{"compound": "Mn4BaKP4", "space_group": "Cmmm", "method": "r2SCAN", "density [g/cc]": 4.11, "energy relative to competing phases [meV/atom]": 0, "crystal binding energy relative to isolated atoms [eV atom⁻¹]": 3.80, "total DOS at the Fermi energy [per eV per atom]": 0.41}
{"compound": "NaAl3Si3O11", "space_group": "Cc", "method": "r2SCAN", "density [g/cc]": 2.60, "energy relative to competing phases [meV/atom]": 38, "crystal binding energy relative to isolated atoms [eV atom⁻¹]": 6.23}
{"compound": "SrO2", "space_group": "I4/mmm", "method": "r2SCAN+rVV10", "density [g/cc]": 4.83, "energy relative to competing phases [meV/atom]": -113, "crystal binding energy relative to isolated atoms [eV atom⁻¹]": 4.71, "observed": "density = 4.78 g/cm³ (tetragonal, 298 K)"}
{"compound": "AgCaAsO4", "space_group": "Cmcm", "method": "r2SCAN", "density [g/cc]": 4.91, "energy relative to competing phases [meV/atom]": -5, "crystal binding energy relative to isolated atoms [eV atom⁻¹]": 4.58}
{"compound": "GaHg2AgS4", "space_group": "I-42m", "method": "r2SCAN", "density [g/cc]": 6.19, "energy relative to competing phases [meV/atom]": 18, "crystal binding energy relative to isolated atoms [eV atom⁻¹]": 2.73}
{"compound": "MnP4O12", "space_group": "Pbcn", "method": "r2SCAN+U", "density [g/cc]": 2.72, "energy relative to competing phases [meV/atom]": 32}
{"compound": "Zr2HfC3", "space_group": "P-3m1", "method": "r2SCAN", "density [g/cc]": 8.54, "energy relative to competing phases [meV/atom]": 3, "total DOS at the Fermi energy [per eV per atom]": 0.13}
{"compound": "ZnCu3", "space_group": "I4/mmm", "method": "r2SCAN", "density [g/cc]": 8.94, "energy relative to competing phases [meV/atom]": -4, "crystal binding energy relative to isolated atoms [eV atom⁻¹]": 3.36, "total DOS at the Fermi energy [per eV per atom]": 0.27}
{"compound": "V2OF5", "space_group": "P1", "method": "r2SCAN+U", "density [g/cc]": 3.53, "energy relative to competing phases [meV/atom]": 2}
{"compound": "Cu2Sb-type Mn2Sb", "method": "r2SCAN", "density [g/cc]": 6.77, "energy relative to competing phases [meV/atom]": -1, "crystal binding energy relative to isolated atoms [eV atom⁻¹]": 3.16, "total DOS at the Fermi energy [per eV per atom]": 0.51, "observed": "density = 7 g/cm³ (tetragonal, 298 K)"}
{"compound": "CoBa2Si2O7", "space_group": "C2/c", "method": "r2SCAN+U", "density [g/cc]": 4.64, "energy relative to competing phases [meV/atom]": -20}
{"compound": "C14H9N2Cl", "space_group": "P2_1", "method": "r2SCAN+D4", "density [g/cc]": 1.50, "energy relative to competing phases [meV/atom]": 262}